{"formula": "ZnZrN2", "sg": "I41/amd", "case": "(001) surface", "xc": "r2SCAN meta-GGA", "surface energy [J m-2]": 1.0}